{"compound": "K3NaTeSO8", "space_group": "P3m1", "method": "MACE-MPA-0 (machine-learned potential)", "remark": "doubtful: the cell and its end members may not have kept one structure", "energy of mixing from K3NaS2O8 and K3NaTe2O8 in the P-3m1 structure [meV/atom]": 24.19}